Relaxed structures from a DFT study of ZrCl4 adsorbed on β-Si3N4(10-10) with 4.5 NH2 and 4.5 NH per nm²

They can include metastable forms and reference structures, such as a clean host or a free molecule. Learned potentials proposed many of the starting structures, and made any amorphous part.

A slab (Cl4H30N54Si36Zr), relaxed in r2SCAN+rVV10 with the first 48 atoms held:
125
Lattice="11.5584 0 0 -1.5723 11.451 0 0 0 30" pbc="T T F"
H 10.957 0.417 5
H 8.768 2.325 5
H 6.58 4.234 5
H 4.391 6.143 5
H 2.203 8.051 5
H 0.014 9.96 5
H 4.838 0.961 6.159
H 2.649 2.869 6.159
H 0.461 4.778 6.159
H 9.831 6.686 6.159
H 7.642 8.595 6.159
H 5.454 10.504 6.159
Si 10.872 0.317 6.477
Si 8.683 2.225 6.477
Si 6.495 4.134 6.477
Si 4.306 6.042 6.477
Si 2.118 7.951 6.477
Si -0.071 9.859 6.477
N 5.232 0.477 6.955
N 9.247 0.663 6.975
N 3.044 2.386 6.955
N 7.058 2.571 6.975
N 0.855 4.294 6.955
N 4.87 4.48 6.975
N 10.225 6.203 6.955
N 2.681 6.388 6.975
N 8.037 8.111 6.955
N 0.493 8.297 6.975
N 5.848 10.02 6.955
N 9.863 10.205 6.975
N 0.355 1.511 7.179
N 9.725 3.42 7.179
N 7.536 5.328 7.179
N 5.348 7.237 7.179
N 3.159 9.145 7.179
N 0.971 11.054 7.179
Si 1.998 1.187 7.629
Si -0.191 3.095 7.629
Si 9.18 5.003 7.629
Si 6.991 6.912 7.629
Si 4.803 8.82 7.629
Si 2.614 10.729 7.629
Si 6.138 1.516 7.997
Si 3.95 3.425 7.997
Si 1.761 5.333 7.997
Si -0.427 7.242 7.997
Si 8.943 9.15 7.997
Si 6.754 11.059 7.997
N 7.251 0.596 8.939
N 5.068 2.51 8.949
N 2.884 4.415 8.95
N 0.683 6.316 8.941
N 10.058 8.238 8.949
N 7.876 10.147 8.95
N 2.109 1.28 9.357
N -0.086 3.183 9.352
N 9.29 5.093 9.354
N 7.103 7.004 9.358
N 4.918 8.916 9.36
N 2.734 10.827 9.359
Si 3.246 0.374 10.313
Si 1.06 2.29 10.305
Si 10.434 4.201 10.301
Si 8.242 6.105 10.306
Si 6.047 8.01 10.313
Si 3.854 9.91 10.319
Si 7.383 0.733 10.655
Si 5.197 2.66 10.673
Si 3.012 4.557 10.679
Si 0.821 6.46 10.662
Si 10.193 8.373 10.677
Si 8.015 10.279 10.676
N 9.028 0.418 11.124
N 6.85 2.322 11.115
N 2.458 6.139 11.133
N 0.277 8.04 11.124
N 4.658 4.24 11.175
N 9.655 9.957 11.181
N 4.166 1.447 11.277
N 1.974 3.348 11.278
N -0.221 5.261 11.28
N 9.142 7.175 11.288
N 6.966 9.079 11.297
N 4.782 10.98 11.282
N 0.152 1.267 11.385
N 9.534 3.176 11.392
N 7.348 5.073 11.385
N 5.151 6.993 11.398
N 2.963 8.893 11.416
N 0.785 10.801 11.398
Si 10.08 1.599 11.806
Si 7.894 3.503 11.802
Si 5.718 5.423 11.869
Si 3.508 7.302 11.86
Si 1.31 9.213 11.856
Si -0.851 11.154 11.869
H 9.3 6.847 12.235
H 7.227 8.695 12.195
H 4.924 10.691 12.239
H 4.024 1.391 12.275
H 1.739 3.354 12.264
H -0.223 5.076 12.276
N 3.393 6.96 13.543
N 1 9.008 13.535
N 9.875 1.441 13.573
N 7.767 3.262 13.567
N 5.771 5.226 13.591
N -1.035 11.178 13.594
H 9.041 0.899 13.789
H 7.354 2.355 13.774
H 10.648 0.82 13.886
H 7.034 3.932 13.879
H 2.499 6.661 13.902
H 0.67 8.111 13.855
H 1.112 0.444 14.029
H 4.866 5.342 14.033
H 6.416 5.875 14.035
H -0.798 10.296 14.035
H 3.847 7.565 14.213
H 1.583 9.441 14.235
Cl 0.473 3.391 14.294
Cl 9.343 5.689 14.326
Zr 9.654 3.325 14.935
Cl 8.212 1.662 16.073
Cl 10.245 3.979 17.141

A slab (Cl4H30N54Si36Zr), relaxed in r2SCAN+rVV10 with the first 48 atoms held:
125
Lattice="11.5584 0 0 -1.5723 11.451 0 0 0 30" pbc="T T F"
H 10.957 0.417 5
H 8.768 2.325 5
H 6.58 4.234 5
H 4.391 6.143 5
H 2.203 8.051 5
H 0.014 9.96 5
H 4.838 0.961 6.159
H 2.649 2.869 6.159
H 0.461 4.778 6.159
H 9.831 6.686 6.159
H 7.642 8.595 6.159
H 5.454 10.504 6.159
Si 10.872 0.317 6.477
Si 8.683 2.225 6.477
Si 6.495 4.134 6.477
Si 4.306 6.042 6.477
Si 2.118 7.951 6.477
Si -0.071 9.859 6.477
N 5.232 0.477 6.955
N 9.247 0.663 6.975
N 3.044 2.386 6.955
N 7.058 2.571 6.975
N 0.855 4.294 6.955
N 4.87 4.48 6.975
N 10.225 6.203 6.955
N 2.681 6.388 6.975
N 8.037 8.111 6.955
N 0.493 8.297 6.975
N 5.848 10.02 6.955
N 9.863 10.205 6.975
N 0.355 1.511 7.179
N 9.725 3.42 7.179
N 7.536 5.328 7.179
N 5.348 7.237 7.179
N 3.159 9.145 7.179
N 0.971 11.054 7.179
Si 1.998 1.187 7.629
Si -0.191 3.095 7.629
Si 9.18 5.003 7.629
Si 6.991 6.912 7.629
Si 4.803 8.82 7.629
Si 2.614 10.729 7.629
Si 6.138 1.516 7.997
Si 3.95 3.425 7.997
Si 1.761 5.333 7.997
Si -0.427 7.242 7.997
Si 8.943 9.15 7.997
Si 6.754 11.059 7.997
N 7.25 0.593 8.937
N 5.063 2.517 8.946
N 0.682 6.32 8.943
N 10.056 8.234 8.944
N 7.87 10.144 8.943
N 2.886 4.42 8.951
N 2.12 1.273 9.361
N -0.069 3.181 9.362
N 9.301 5.083 9.357
N 7.11 6.992 9.358
N 4.92 8.905 9.356
N 2.74 10.816 9.361
Si 3.246 0.359 10.315
Si 1.06 2.272 10.317
Si 10.429 4.178 10.317
Si 8.254 6.092 10.308
Si 6.057 8.005 10.303
Si 3.86 9.899 10.315
Si 7.381 0.724 10.654
Si 5.194 2.652 10.669
Si 3.017 4.56 10.679
Si 0.815 6.468 10.665
Si 10.192 8.382 10.669
Si 8.01 10.285 10.665
N 9.017 0.41 11.14
N 6.835 2.306 11.094
N 2.457 6.139 11.118
N 0.272 8.052 11.131
N 9.646 9.967 11.135
N 4.666 4.238 11.196
N 4.158 1.439 11.298
N 1.984 3.342 11.292
N -0.223 5.259 11.284
N 9.144 7.177 11.281
N 6.957 9.086 11.273
N 4.765 10.978 11.309
N 0.168 1.25 11.405
N 9.536 3.154 11.41
N 7.368 5.049 11.39
N 5.163 6.983 11.389
N 2.98 8.871 11.402
N 0.792 10.781 11.396
Si 7.885 3.457 11.827
Si 5.752 5.436 11.846
Si 3.517 7.286 11.846
Si 10.087 1.566 11.856
Si 1.342 9.198 11.869
Si -0.841 11.114 11.868
H 5.127 10.521 12.137
H 4.475 1.015 12.159
H 2.218 2.981 12.205
H 9.308 6.874 12.231
H 7.092 8.801 12.233
H -0.124 5.011 12.258
N 7.544 3.167 13.505
N 3.415 6.932 13.539
N 9.997 1.26 13.553
N 5.782 5.422 13.636
N 1.278 8.898 13.562
N -0.89 10.826 13.567
H 7.166 2.256 13.714
H 6.045 4.464 13.899
H 4.81 5.607 13.927
H 2.45 6.944 13.853
H 9.088 1.093 13.953
H 0.375 9.115 13.971
H 9.771 11.063 13.975
H 3.921 7.588 14.123
H 2.005 9.325 14.12
H -0.163 11.288 14.099
H 10.537 1.848 14.173
H 8.205 3.451 14.213
Cl 9.129 5.837 14.434
Cl 6.123 8.603 14.504
Zr 7.046 6.552 15.326
Cl 5.878 5.001 16.676
Cl 8.01 7.655 17.184

A slab (H30N54Si36), relaxed in r2SCAN+rVV10 with the first 48 atoms held:
120
Lattice="11.5584 0 0 -1.5723 11.451 0 0 0 26" pbc="T T F"
H 10.957 0.417 5
H 8.768 2.325 5
H 6.58 4.234 5
H 4.391 6.143 5
H 2.203 8.051 5
H 0.014 9.96 5
H 4.838 0.961 6.159
H 2.649 2.869 6.159
H 0.461 4.778 6.159
H 9.831 6.686 6.159
H 7.642 8.595 6.159
H 5.454 10.504 6.159
Si 10.872 0.317 6.477
Si 8.683 2.225 6.477
Si 6.495 4.134 6.477
Si 4.306 6.042 6.477
Si 2.118 7.951 6.477
Si -0.071 9.859 6.477
N 5.232 0.477 6.955
N 9.247 0.663 6.975
N 3.044 2.386 6.955
N 7.058 2.571 6.975
N 0.855 4.294 6.955
N 4.87 4.48 6.975
N 10.225 6.203 6.955
N 2.681 6.388 6.975
N 8.037 8.111 6.955
N 0.493 8.297 6.975
N 5.848 10.02 6.955
N 9.863 10.205 6.975
N 0.355 1.511 7.179
N 9.725 3.42 7.179
N 7.536 5.328 7.179
N 5.348 7.237 7.179
N 3.159 9.145 7.179
N 0.971 11.054 7.179
Si 1.998 1.187 7.629
Si -0.191 3.095 7.629
Si 9.18 5.003 7.629
Si 6.991 6.912 7.629
Si 4.803 8.82 7.629
Si 2.614 10.729 7.629
Si 6.138 1.516 7.997
Si 3.95 3.425 7.997
Si 1.761 5.333 7.997
Si -0.427 7.242 7.997
Si 8.943 9.15 7.997
Si 6.754 11.059 7.997
N 7.255 0.601 8.948
N 5.063 2.509 8.947
N 2.872 4.417 8.946
N 0.685 6.326 8.946
N 10.054 8.229 8.941
N 7.866 10.141 8.943
N 2.126 1.272 9.357
N -0.068 3.176 9.358
N 9.3 5.085 9.358
N 7.115 6.996 9.357
N 4.926 8.908 9.357
N 2.738 10.814 9.359
Si 3.241 0.353 10.309
Si 1.048 2.253 10.307
Si 10.411 4.157 10.309
Si 8.219 6.062 10.31
Si 6.036 7.977 10.305
Si 3.856 9.895 10.31
Si 7.38 0.731 10.68
Si 5.192 2.633 10.677
Si 2.99 4.538 10.675
Si 0.802 6.441 10.672
Si 10.165 8.337 10.663
Si 7.978 10.259 10.668
N 6.827 2.302 11.149
N 9.611 9.907 11.135
N 9.017 0.379 11.165
N 4.62 4.205 11.152
N 2.433 6.115 11.153
N 0.239 8.015 11.152
N 4.146 1.418 11.309
N 1.947 3.326 11.307
N -0.243 5.234 11.304
N 9.127 7.131 11.314
N 6.943 9.044 11.309
N 4.766 10.961 11.308
N 0.151 1.2 11.354
N 9.513 3.121 11.361
N 7.318 5.031 11.364
N 5.134 6.938 11.352
N 2.949 8.856 11.366
N 0.76 10.762 11.37
Si 5.696 5.369 11.846
Si 3.514 7.278 11.843
Si 1.317 9.183 11.828
Si -0.885 11.081 11.811
Si 10.077 1.57 11.852
Si 7.892 3.48 11.886
H 4.524 0.963 12.13
H 2.313 2.88 12.138
H 0.106 4.793 12.146
H 9.536 6.637 12.099
H 7.35 8.559 12.099
H 5.142 10.504 12.129
N 1.26 8.912 13.54
N -1.125 10.866 13.514
N 9.948 1.523 13.574
N 7.875 3.43 13.597
N 5.647 5.153 13.555
N 3.48 7.044 13.556
H 10.011 10.007 13.828
H 2.587 7.33 13.947
H 0.336 8.883 13.944
H 10.464 0.742 13.966
H 10.27 2.376 14.017
H 8.245 2.568 13.981
H 6.965 3.648 13.986
H 4.746 5.401 13.951
H 4.213 7.541 14.048
H 6.377 5.637 14.063
H 1.84 9.521 14.103
H -0.455 11.212 14.183
